DFT results

Within Boltzmann equation in r2SCAN, monoclinic ZnAg2SiS4 (#7) is found to have a r2SCAN BTE lattice thermal conductivity at 300 K, averaged over x, y and z of 0.60 W m⁻¹ K⁻¹, a minimum over directions of the lattice thermal conductivity κ_l at 300 K from r2SCAN Boltzmann transport of 0.58 W m⁻¹ K⁻¹, a lattice thermal conductivity anisotropy ratio κ_max/κ_min at 300 K (BTE, r2SCAN) of 1.08, a r2SCAN Boltzmann-equation mean phonon linewidth relative to frequency at 300 K of 4.20 % and a relative coherence contribution to the lattice thermal conductivity at 300 K (BTE, r2SCAN) of 21.20 %. Within r²SCAN, monoclinic Mg3CaSi4O12 (#5) is found to have a cell volume per atom of 10.8 Å³/atom.